Simulation summary

HfTa4Nb5 (P4/mmm), (101) surface, 9.7 Å film by r²SCAN -> work function 3.70 eV
ZrCuGeAs (P4/nmm), Ag_Cu center, 1 in 8 by r²SCAN -> energy of substitution 0.67 eV
MgSc3Ru2 (P4/mmm), (110)-oriented surface, 9.1 Å film by WC -> calculated band-gap energy 0.00 eV
SrMgHfPt2 (I-4m2), Pd_Pt center, 1 in 10 by r²SCAN -> cell parameter a 4.374 Å, lattice parameter c 11.77 Å, mean distance between the dopant and its 5 nearest neighbours 2.727 Å, change in cell volume per atom 0.190 %
Mg3La4Co2 (P2/m), (110)-oriented surface, 13.2 Å film by HSE03 -> density of states within about 0.2 eV of the Fermi energy 0.689 states/eV per atom
MgSc4C2S (P-6m2) by SCAN+rVV10 -> density of states within about 0.2 eV of the Fermi energy 0.480 states/eV per atom
Co2AlSi2 (P-3m1), Cu_Al center, 1 in 6 by LDA -> density of states within about 0.4 eV of the Fermi energy 0.388 states/eV per atom
Sn3Ge2C3 (R3m) by revTPSS -> V/N 17.8 Å³/atom
PtNi2Al3 (P-3m1), (10-10)-oriented surface, 7.2 Å film by HSE -> work function 4.54 eV
W2SeTe3 (P2/m), sheet, 4 layers by TASK -> VBM depth below vacuum 4.35 eV
InSbSe, sheet by GGA-PBEsol (remark: doubtful) -> VBM depth below vacuum 5.22 eV
Mg8Pt2Ni (C2/m) by r²SCAN -> cell parameter a 15.14 Å, b 4.473 Å, lattice parameter c 6.265 Å, D_calc 5.393 g/cm^3, ⟨d_NN⟩ 2.643 Å, lattice parameter β (conventional cell) 111.0 degrees